Calculated properties

When the reaction of [Ba(H<sub>2</sub>O)<sub>9</sub>]²⁺ with HO<sub>2</sub>⁻ in water to give [Ba(HO<sub>2</sub>)(H<sub>2</sub>O)<sub>8</sub>]⁺ and H<sub>2</sub>O (ligand, in any protonation state: peroxide) is calculated with PBE0-D3(BJ)/SMD//B3LYP-D4 with no outer waters (remark: the same calculation in ωB97M-V/SMD missed its lab check; the method's mean absolute error on like measurements is 10.0 log units), the log10 of the binding constant at 25 °C is 5.7.
When the aqueous-phase ligand substitution step [Co(C<sub>3</sub>H<sub>4</sub>N<sub>2</sub>)<sub>2</sub>(H<sub>2</sub>O)<sub>4</sub>]²⁺ + C<sub>3</sub>H<sub>4</sub>N<sub>2</sub> ⇄ [Co(C<sub>3</sub>H<sub>4</sub>N<sub>2</sub>)<sub>3</sub>(H<sub>2</sub>O)<sub>3</sub>]²⁺ + H<sub>2</sub>O (ligand, in any protonation state: imidazole) is calculated with LC-ωPBE-D3(BJ)/SMD//B3LYP-D4 with no outer waters (remark: the same calculation in ωB97M-V/SMD missed its lab check; the method's mean absolute error on like measurements is 10.4 log units), the log10 of the binding constant at 25 °C is 2.6.
When the aqueous equilibrium [Au(C2O4)(H2O)2]⁺ + C2O4²⁻ ⇌ [Au(C2O4)2]⁻ + 2 H2O (ligand, in any protonation state: oxalate) is calculated with LC-ωPBE-D3(BJ)/SMD//B3LYP-D4 with no outer waters (remark: the same calculation in ωB97M-V/SMD missed its lab check; the method's mean absolute error on like measurements is 10.4 log units), the log10 of the binding constant at 25 °C is 28.9.
We ran ωB97M-V/SMD//B3LYP-D4 with 12 explicit outer waters on the complexation equilibrium [Mn(C<sub>2</sub>O<sub>4</sub>)(H<sub>2</sub>O)<sub>4</sub>](aq) + C<sub>2</sub>O<sub>4</sub>²⁻(aq) ⇌ [Mn(C<sub>2</sub>O<sub>4</sub>)<sub>2</sub>(H<sub>2</sub>O)<sub>2</sub>]²⁻(aq) + 2 H<sub>2</sub>O (ligand, in any protonation state: oxalate) (remark: this method missed its lab check; the method's mean absolute error on like measurements is 2.5 log units) and found that its log10 of the binding constant at 25 °C is 3.3 and its standard Gibbs energy of reaction at 25 °C is -18.9 kJ/mol.
When the aqueous equilibrium [VO(H2O)5]²⁺ + C3H2O4²⁻ ⇌ [VO(C3H2O4)(H2O)3] + 2 H2O (ligand, in any protonation state: malonate) is calculated with PBE0-D3(BJ)/SMD//B3LYP-D4 with no outer waters (remark: the same calculation in ωB97M-V/SMD missed its lab check; the method's mean absolute error on like measurements is 10.0 log units), the log10 of the binding constant at 25 °C is 23.6.
When the aqueous equilibrium [Co(H2O)6]²⁺ + C6H12NO4⁻ ⇌ [Co(C6H12NO4)(H2O)2]⁺ + 4 H2O (ligand, in any protonation state: bicinate) is calculated with r2SCAN-D4/SMD//B3LYP-D4 with 12 explicit outer waters (remark: the same calculation in ωB97M-V/SMD missed its lab check; the method's mean absolute error on like measurements is 2.9 log units), the log10 of the binding constant at 25 °C is 12.3.
When the reaction [Ir(H<sub>2</sub>O)<sub>6</sub>]³⁺ + CH<sub>2</sub>N<sub>5</sub>⁻ ⇌ [Ir(CH<sub>3</sub>N<sub>5</sub>)(OH)(H<sub>2</sub>O)<sub>4</sub>]²⁺ + H<sub>2</sub>O in aqueous solution (ligand, in any protonation state: 5-aminotetrazolate) is calculated with r2SCAN-D4/SMD//B3LYP-D4 with no outer waters (remark: the same calculation in ωB97M-V/SMD missed its lab check; the method's mean absolute error on like measurements is 10.1 log units), the log10 of the binding constant at 25 °C is 24.9.
We ran r2SCAN-D4/SMD//B3LYP-D4 with 12 explicit outer waters on the reaction [Ce(H<sub>2</sub>O)<sub>8</sub>]³⁺ + CHO<sub>2</sub>⁻ ⇌ [Ce(CHO<sub>2</sub>)(H<sub>2</sub>O)<sub>7</sub>]²⁺ + H<sub>2</sub>O in aqueous solution (ligand, in any protonation state: formate) (remark: the same calculation in ωB97M-V/SMD missed its lab check; the method's mean absolute error on like measurements is 2.9 log units; Ce's f orbital was held fixed, which can move it by several kJ/mol) and found that its log10 of the binding constant at 25 °C is 2.4.
When the aqueous-phase ligand substitution step [Zn(NH<sub>2</sub>OH)<sub>2</sub>(H<sub>2</sub>O)<sub>4</sub>]²⁺ + NH<sub>2</sub>OH ⇄ [Zn(NH<sub>2</sub>OH)<sub>3</sub>(H<sub>2</sub>O)<sub>3</sub>]²⁺ + H<sub>2</sub>O (ligand, in any protonation state: hydroxylamine) is calculated with ωB97M-V/SMD//B3LYP-D4 with 12 explicit outer waters (remark: this method missed its lab check; the method's mean absolute error on like measurements is 2.5 log units; a structure keeps a stray imaginary mode), the log10 of the binding constant at 25 °C is 1.3 and the standard Gibbs energy of reaction at 25 °C is -7.2 kJ/mol.
We ran PBE0-D3(BJ)/SMD//B3LYP-D4 with no outer waters on the aqueous equilibrium [Pd(C3H2O4)(H2O)2] + C3H2O4²⁻ ⇌ [Pd(C3H2O4)2]²⁻ + 2 H2O (ligand, in any protonation state: malonate) (remark: the same calculation in ωB97M-V/SMD missed its lab check; the method's mean absolute error on like measurements is 10.0 log units) and found that its log10 of the binding constant at 25 °C is 16.4.
When the aqueous-phase ligand substitution [La(C<sub>2</sub>H<sub>3</sub>O<sub>2</sub>)(H<sub>2</sub>O)<sub>8</sub>]²⁺ + C<sub>2</sub>H<sub>3</sub>O<sub>2</sub>⁻ → [La(C<sub>2</sub>H<sub>3</sub>O<sub>2</sub>)<sub>2</sub>(H<sub>2</sub>O)<sub>5</sub>]⁺ + 3 H<sub>2</sub>O (ligand, in any protonation state: acetate) is calculated with PBE0-D3(BJ)/SMD//B3LYP-D4 with no outer waters (remark: the same calculation in ωB97M-V/SMD missed its lab check; the method's mean absolute error on like measurements is 10.0 log units), the log10 of the binding constant at 25 °C is 6.5.
We ran r2SCAN-D4/SMD//B3LYP-D4 with no outer waters on the reaction of [Au(CH<sub>3</sub>N<sub>5</sub>)(OH)(H<sub>2</sub>O)<sub>2</sub>]²⁺ with CH<sub>2</sub>N<sub>5</sub>⁻ in water to give [Au(CH<sub>3</sub>N<sub>5</sub>)<sub>2</sub>(OH)<sub>2</sub>]⁺ and H<sub>2</sub>O (ligand, in any protonation state: 5-aminotetrazolate) (remark: the same calculation in ωB97M-V/SMD missed its lab check; the method's mean absolute error on like measurements is 10.1 log units) and found that its log10 of the binding constant at 25 °C is 26.4.
We ran ωB97M-V/SMD//B3LYP-D4 with no outer waters on [Sc(C<sub>6</sub>H<sub>4</sub>O<sub>2</sub>)(H<sub>2</sub>O)<sub>4</sub>]^+ + C<sub>6</sub>H<sub>4</sub>O<sub>2</sub>^2- = [Sc(C<sub>6</sub>H<sub>4</sub>O<sub>2</sub>)<sub>2</sub>(H<sub>2</sub>O)<sub>2</sub>]^- + 2 H<sub>2</sub>O (aqueous) (ligand, in any protonation state: catecholate) (remark: this method missed its lab check; the method's mean absolute error on like measurements is 9.3 log units) and found that its log10 of the binding constant at 25 °C is 27.3 and its standard Gibbs energy of reaction at 25 °C is -155.9 kJ/mol.
We ran r2SCAN-D4/SMD//B3LYP-D4 with no outer waters on the aqueous-phase ligand substitution [Ge(H<sub>2</sub>O)<sub>4</sub>]²⁺ + C<sub>2</sub>H<sub>4</sub>NO<sub>2</sub>⁻ → [Ge(C<sub>2</sub>H<sub>5</sub>NO<sub>2</sub>)(OH)(H<sub>2</sub>O)]⁺ + 2 H<sub>2</sub>O (ligand, in any protonation state: glycinate) (remark: the same calculation in ωB97M-V/SMD missed its lab check; the method's mean absolute error on like measurements is 10.1 log units) and found that its log10 of the binding constant at 25 °C is 28.0.
We ran PBE0-D3(BJ)/SMD//B3LYP-D4 with 12 explicit outer waters on the aqueous equilibrium [Ba(H2O)9]²⁺ + Br⁻ ⇌ [BaBr(H2O)8]⁺ + H2O (remark: the same calculation in ωB97M-V/SMD missed its lab check; the method's mean absolute error on like measurements is 3.3 log units) and found that its log10 of the binding constant at 25 °C is 0.3.
When the equilibrium in water between reactants [Au(C<sub>3</sub>H<sub>4</sub>N<sub>2</sub>)(H<sub>2</sub>O)]⁺ + C<sub>3</sub>H<sub>4</sub>N<sub>2</sub> and products [Au(C<sub>3</sub>H<sub>4</sub>N<sub>2</sub>)<sub>2</sub>]⁺ + H<sub>2</sub>O (ligand, in any protonation state: pyrazole) is calculated with ωB97M-V/SMD//B3LYP-D4 with 12 explicit outer waters (remark: this method missed its lab check; the method's mean absolute error on like measurements is 2.5 log units), the log10 of the binding constant at 25 °C is 8.7 and the standard Gibbs energy of reaction at 25 °C is -49.7 kJ/mol.
We ran ωB97M-V/SMD//B3LYP-D4 with 12 explicit outer waters plus a DLPNO-CCSD(T) correction found without them on the aqueous equilibrium [Pt(H2O)4]²⁺ + Br⁻ ⇌ [PtBr(H2O)3]⁺ + H2O (remark: the same calculation in ωB97M-V/SMD missed its lab check; the method's mean absolute error on like measurements is 2.3 log units) and found that its log10 of the binding constant at 25 °C is 6.6.
When C<sub>3</sub>H<sub>4</sub>N<sub>2</sub> binding to [Ir(H<sub>2</sub>O)<sub>6</sub>]³⁺ in water (giving [Ir(C<sub>3</sub>H<sub>4</sub>N<sub>2</sub>)(H<sub>2</sub>O)<sub>5</sub>]³⁺ + H<sub>2</sub>O) (ligand, in any protonation state: pyrazole) is calculated with DLPNO-CCSD(T)/CBS//B3LYP-D4 plus ωB97M-V/SMD solvation with no outer waters (remark: the same calculation in ωB97M-V/SMD missed its lab check; the method's mean absolute error on like measurements is 9.5 log units), the log10 of the binding constant at 25 °C is 12.7.
When NH<sub>3</sub> binding to [Rh(H<sub>2</sub>O)<sub>6</sub>]³⁺ in water (giving [Rh(NH<sub>3</sub>)(H<sub>2</sub>O)<sub>5</sub>]³⁺ + H<sub>2</sub>O) is calculated with ωB97M-V/C-PCM//B3LYP-D4 with no outer waters (remark: the same calculation in ωB97M-V/SMD missed its lab check), the log10 of the binding constant at 25 °C is 16.0.
When the aqueous equilibrium [Pd(C3H4N2)(H2O)3]²⁺ + C3H4N2 ⇌ [Pd(C3H4N2)2(H2O)2]²⁺ + H2O (ligand, in any protonation state: imidazole) is calculated with PBE0-D3(BJ)/SMD//B3LYP-D4 with 12 explicit outer waters (remark: the same calculation in ωB97M-V/SMD missed its lab check; the method's mean absolute error on like measurements is 3.3 log units; a structure keeps a stray imaginary mode), the log10 of the binding constant at 25 °C is 9.6.
When the complexation equilibrium [Pt(C<sub>2</sub>O<sub>4</sub>)(H<sub>2</sub>O)<sub>2</sub>](aq) + C<sub>2</sub>O<sub>4</sub>²⁻(aq) ⇌ [Pt(C<sub>2</sub>O<sub>4</sub>)<sub>2</sub>]²⁻(aq) + 2 H<sub>2</sub>O (ligand, in any protonation state: oxalate) is calculated with PBE0-D3(BJ)/SMD//B3LYP-D4 with 12 explicit outer waters (remark: the same calculation in ωB97M-V/SMD missed its lab check; the method's mean absolute error on like measurements is 3.3 log units), the log10 of the binding constant at 25 °C is 4.7.
We ran PBE0-D3(BJ)/SMD//B3LYP-D4 with 12 explicit outer waters on the reaction [FeBr(H<sub>2</sub>O)<sub>5</sub>]²⁺(aq) + Br⁻(aq) ⇌ [FeBr<sub>2</sub>(H<sub>2</sub>O)<sub>4</sub>]⁺(aq) + H<sub>2</sub>O (remark: the same calculation in ωB97M-V/SMD missed its lab check; the method's mean absolute error on like measurements is 3.3 log units) and found that its log10 of the binding constant at 25 °C is -1.1.
When [Ce(C<sub>3</sub>H<sub>2</sub>O<sub>4</sub>)(H<sub>2</sub>O)<sub>8</sub>]^+ + C<sub>3</sub>H<sub>2</sub>O<sub>4</sub>^2- = [Ce(C<sub>3</sub>H<sub>2</sub>O<sub>4</sub>)<sub>2</sub>(H<sub>2</sub>O)<sub>4</sub>]^- + 4 H<sub>2</sub>O (aqueous) (ligand, in any protonation state: malonate) is calculated with ωB97M-V/SMD//B3LYP-D4 with 12 explicit outer waters (remark: this method missed its lab check; the method's mean absolute error on like measurements is 2.5 log units), the log10 of the binding constant at 25 °C is 4.5 and the standard Gibbs energy of reaction at 25 °C is -25.7 kJ/mol.
When the aqueous-phase process [Mo(H<sub>2</sub>O)<sub>6</sub>]³⁺ + C<sub>2</sub>H<sub>4</sub>O<sub>7</sub>P<sub>2</sub>⁴⁻ → [Mo(C<sub>2</sub>H<sub>5</sub>O<sub>7</sub>P<sub>2</sub>)(OH)(H<sub>2</sub>O)<sub>3</sub>]⁻ + 2 H<sub>2</sub>O (ligand, in any protonation state: 1-hydroxyethane-1,1-diphosphonate) is calculated with ωB97M-V/SMD//B3LYP-D4 with no outer waters (remark: this method missed its lab check; the method's mean absolute error on like measurements is 9.3 log units), the log10 of the binding constant at 25 °C is 48.1 and the standard Gibbs energy of reaction at 25 °C is -274.4 kJ/mol.
We ran ωB97M-V/SMD//B3LYP-D4 with no outer waters on NH<sub>2</sub>OH binding to [Ti(H<sub>2</sub>O)<sub>6</sub>]³⁺ in water (giving [Ti(NH<sub>2</sub>OH)(H<sub>2</sub>O)<sub>5</sub>]³⁺ + H<sub>2</sub>O) (ligand, in any protonation state: hydroxylamine) (remark: this method missed its lab check; the method's mean absolute error on like measurements is 9.3 log units) and found that its log10 of the binding constant at 25 °C is 6.0 and its standard Gibbs energy of reaction at 25 °C is -34.4 kJ/mol.
We ran LC-ωPBE-D3(BJ)/SMD//B3LYP-D4 with no outer waters on the formation of [Ga(C<sub>2</sub>H<sub>8</sub>N<sub>2</sub>)<sub>3</sub>]³⁺ from [Ga(C<sub>2</sub>H<sub>8</sub>N<sub>2</sub>)<sub>2</sub>(H<sub>2</sub>O)<sub>2</sub>]³⁺ and C<sub>2</sub>H<sub>8</sub>N<sub>2</sub> in aqueous solution with release of 2 H<sub>2</sub>O (ligand, in any protonation state: ethylenediamine) (remark: the same calculation in ωB97M-V/SMD missed its lab check; the method's mean absolute error on like measurements is 10.4 log units) and found that its log10 of the binding constant at 25 °C is 17.0.
We ran PBE0-D3(BJ)/SMD//B3LYP-D4 with no outer waters on the aqueous-phase ligand substitution [Al(C<sub>2</sub>H<sub>4</sub>NO<sub>2</sub>)(H<sub>2</sub>O)<sub>4</sub>]²⁺ + C<sub>2</sub>H<sub>4</sub>NO<sub>2</sub>⁻ → [Al(C<sub>2</sub>H<sub>4</sub>NO<sub>2</sub>)<sub>2</sub>(H<sub>2</sub>O)<sub>2</sub>]⁺ + 2 H<sub>2</sub>O (ligand, in any protonation state: glycinate) (remark: the same calculation in ωB97M-V/SMD missed its lab check; the method's mean absolute error on like measurements is 10.0 log units) and found that its log10 of the binding constant at 25 °C is 18.2.
When the aqueous equilibrium [Pd(SO4)(H2O)3] + SO4²⁻ ⇌ [Pd(SO4)2(H2O)2]²⁻ + H2O (ligand, in any protonation state: sulfate) is calculated with ωB97M-V/C-PCM//B3LYP-D4 with no outer waters (remark: the same calculation in ωB97M-V/SMD missed its lab check), the log10 of the binding constant at 25 °C is 15.0.
When the aqueous-phase ligand substitution [Cu(H<sub>2</sub>O)<sub>6</sub>]²⁺ + C<sub>9</sub>H<sub>6</sub>NO⁻ → [Cu(C<sub>9</sub>H<sub>6</sub>NO)(H<sub>2</sub>O)<sub>3</sub>]⁺ + 3 H<sub>2</sub>O (ligand, in any protonation state: 8-hydroxyquinolinate) is calculated with r2SCAN-D4/SMD//B3LYP-D4 with 12 explicit outer waters (remark: the same calculation in ωB97M-V/SMD missed its lab check; the method's mean absolute error on like measurements is 2.9 log units), the log10 of the binding constant at 25 °C is 14.5.
When the complexation equilibrium [Pb(C<sub>2</sub>O<sub>4</sub>)(H<sub>2</sub>O)<sub>2</sub>](aq) + C<sub>2</sub>O<sub>4</sub>²⁻(aq) ⇌ [Pb(C<sub>2</sub>O<sub>4</sub>)<sub>2</sub>]²⁻(aq) + 2 H<sub>2</sub>O (ligand, in any protonation state: oxalate) is calculated with DLPNO-CCSD(T)/CBS//B3LYP-D4 plus ωB97M-V/SMD solvation with no outer waters (remark: the same calculation in ωB97M-V/SMD missed its lab check; the method's mean absolute error on like measurements is 9.5 log units), the log10 of the binding constant at 25 °C is 8.8.
When the aqueous equilibrium [Ce(H2O)8]³⁺ + C4H2O4²⁻ ⇌ [Ce(C4H2O4)(H2O)8]⁺ (ligand, in any protonation state: maleate) is calculated with r2SCAN-D4/SMD//B3LYP-D4 with no outer waters (remark: the same calculation in ωB97M-V/SMD missed its lab check; the method's mean absolute error on like measurements is 10.1 log units; Ce's f orbital was held fixed, which can move it by several kJ/mol), the log10 of the binding constant at 25 °C is 12.9.
We ran LC-ωPBE-D3(BJ)/SMD//B3LYP-D4 with no outer waters on [Cr(C<sub>6</sub>H<sub>4</sub>O<sub>2</sub>)(H<sub>2</sub>O)<sub>4</sub>]^+ + C<sub>6</sub>H<sub>4</sub>O<sub>2</sub>^2- = [Cr(C<sub>6</sub>H<sub>4</sub>O<sub>2</sub>)<sub>2</sub>(H<sub>2</sub>O)<sub>2</sub>]^- + 2 H<sub>2</sub>O (aqueous) (ligand, in any protonation state: catecholate) (remark: the same calculation in ωB97M-V/SMD missed its lab check; the method's mean absolute error on like measurements is 10.4 log units) and found that its log10 of the binding constant at 25 °C is 32.0.